Simulation summary

- monoclinic SrHf₃S₆ in C2/m, No. 12: r²SCAN total magnetic moment per atom 0.00 μ_B/atom
- BaZn2WN4 in I-42m: DFT-LDA calculated density 7.76 g cm⁻³
- AgSeF5 in Fmm2: r²SCAN electron density-of-states effective mass 6.27 m_0, smallest principal value of the conduction-band effective mass tensor 2.06 m_0, largest principal value of the conduction-band effective mass tensor 7.47 m_0, splitting between the lowest and next conduction bands at the conduction band minimum 2.07 eV, hole density-of-states effective mass (r2SCAN) 3.37 m_0, hole effective mass in the lightest direction 1.19 m_0
- monoclinic PdPtP₄ in P2₁/c, No. 14: r2SCAN+rVV10 lowest optical phonon frequency 129 cm^-1, frequency of the highest optical mode at the Γ point (LO–TO splitting included) 504 cm^-1
- orthorhombic NaCaP in Pnma, No. 62: GGA-PBEsol total magnetic moment per atom 0.00 μ_B/atom
- rhombohedral Ca₂PbMoO₆ in R3, No. 146: r²SCAN calculated density 5.82 g cm⁻³, signed distance to the hull of all other phases (positive above) 71 meV per atom, cohesive energy 5.44 eV per atom
- trigonal Th₃C₂As in P-3m1, No. 164: GGA-PBEsol average volume per atom 21.1 Å3/atom
- trigonal CaTa₂O₆ in P-31m, No. 162: DD-r2SCANH with spin-orbit coupling difference between the lowest direct and fundamental band gaps (E_dir − Eg) in DD-r2SCANH 0.02 eV
- hexagonal Zr₅IrBi₃ in P6₃/mcm, No. 193: a learned potential, quasi-harmonic to first order, on a structure that the potential relaxed and DFT didn't thermal expansion coefficient along the c axis at room temperature from a machine-learned potential 10.6 ppm/°C
- Ca3YBC5 in Pm: HSE computed smallest valence-to-conduction band separation at the same k-point 1.32 eV
- Ruddlesden-Popper Sr₂MoO₄: r2SCAN+rVV10 lowest principal plasma energy 0.21 eV, flat-surface solar absorptance 65 %, −ε′/ε″ (633 nm) 0.00, R(633 nm) 28 %
- Pb2ZnWO6 in I4mm: HSE computed bandgap 3.43 eV
- trigonal K₂CaGe₂Te₂O₁₂ in P-3, No. 147: HSE06+D3 average volume per atom 13.3 Å3/atom
- trigonal CsNbMoN₄ in P31c, No. 159: r²SCAN average volume per atom 21.2 Å3/atom
- orthorhombic LiIrB in Fddd, No. 70: r2SCAN, for the best-conducting or the mean polarisation (remark: above a zero of ε1 at 0.70 eV that is too damped to count) lowest plasmon excitation energy (polarization-averaged or polarized along the best-conducting direction) 23.35 eV
- tetragonal Li₂HgSiTe₄ in I-4, No. 82: the Wannier-Mott model (on r2SCAN's masses and permittivity) exciton radius in the hydrogenic Wannier-Mott model 10.6 angstrom, Wannier-Mott exciton binding energy 0.098 eV
- rhombohedral RbNbO₃ in R3m, No. 160: HSE (remark: without LO-TO splitting) ω_max(Γ) 644 cm^-1
- RbIn4Bi3 in P4/mmm: r2SCAN+rVV10 formation energy -0.12 eV per atom
- cubic RbCaF₃ in Pm-3m, No. 221: r²SCAN (remark: without LO-TO splitting) ω_max(Γ) 417 cm^-1
- hexagonal RaAu₂ in P6/mmm, No. 191: anisotropic Eliashberg theory in r2SCAN r2SCAN superconducting critical temperature from the anisotropic Eliashberg equations 0.0 K
- LiCaN in Pnma: r2SCAN, averaged at 300 K mean hole effective mass mh* 2.77 m_0
- orthorhombic P₄S in Amm2, No. 38: HSE06+D3 average volume per atom 20.5 Å3/atom
- SrCrTe2 in Cmcm: r2SCAN+rVV10 calculated density 5.16 g cm⁻³, signed distance to the hull of all other phases (positive above) 186 meV per atom, cohesive energy 3.71 eV per atom
- tetragonal BaMg₂GeSi in I4mm, No. 107: r²SCAN average volume per atom 24.3 Å3/atom